S diffusion along the Ir(111)/Ti-terminated TiN(111) coincidence interface, 16:13 lattice match, 13.9° rotation, strains of 0.8% and 0.8% in TiN
functional: DFT (r2SCAN)
remark: this method missed its lab check; an idealized interface
energy of S in the substitutional position above its ground-state configuration there: 0.33 eV
energy difference between the substitutional S–vacancy pair on Ir sites and the most stable state of S there: 0.00 eV
energy of the S interstitial/interstitialcy relative to the lowest-energy S configuration there: 1.15 eV

S diffusion along the Σ11 (113)[1-10] symmetric tilt grain boundary in fcc Ag
functional: DFT-PBEsol
remark: the same calculation in r2SCAN missed its lab check
energy of S in the substitutional position above its ground-state configuration there: 0.00 eV
energy difference between the substitutional S–vacancy pair on Ag sites and the most stable state of S there: 0.62 eV
energy of the S interstitial/interstitialcy relative to the lowest-energy S configuration there: 0.61 eV